Computed values

Compound & Space group & Theory & Bulk modulus [GPa] \\
\hline
Li$_{3}$Au & #225 & DFT-r2SCAN & 36 \\
Zr$_{7}$RhCdIn & #123 & DFT-PBEsol & 111 \\
Zr3Sb4 & I-43d & r2SCAN+rVV10 & 97 \\
SrEr$_{2}$Se$_{4}$ & #62 & r2SCAN+rVV10 & 60 \\
InPaO$_{3}$ & #160 & r2SCAN+rVV10 & 97 \\
Zr16C8Te7I & P-6m2 & DFT-r2SCAN & 137 \\
CsAlSe$_{2}$ & #15 & DFT-r2SCAN & 26 \\
BaSrSi$_{3}$O$_{8}$ & #14 & DFT-r2SCAN & 60 \\
Fe$_{2}$WAl & #225 & DFT-PBEsol & 245 \\
GdSc$_{30}$NbTe$_{16}$S$_{32}$ & #1 & r2SCAN+rVV10 & 56 \\
Yb$_{2}$NiCdSn$_{2}$ & #26 & DFT-r2SCAN & 66 \\
CsTa3TeSe2S3 & Amm2 & DFT-r2SCAN & 36 \\
TlCo$_{2}$PtO$_{6}$ & #63 & DFT-r2SCAN & 69 \\
Zr$_{3}$S$_{4}$ & #65 & DFT-r2SCAN & 103 \\
TiCoGa5 & P4/mmm & DFT-r2SCAN & 122 \\
Zn2InAsTe2 & P3m1 & r2SCAN+rVV10 & 54 \\